{"compound": "4H-SiC", "space_group": "P63mc", "system": "Cl on C's site next to Sc on Si's site, 4H polytype, charge +1, spin 1/2, on the quasi-cubic site of C and the quasi-cubic site of Si, about Cs symmetry, nucleus: Cl with 3 Si at 2.24 to 2.53 Å and 1 Sc at 2.49 Å, part of the defect, 2.53 Å from the atom with the most spin", "method": "DFT-HSE06", "remark": "the sign means little, as η is near 1", "³⁵Cl quadrupole coupling constant [MHz]": 15.8, "quadrupole asymmetry parameter": 0.91}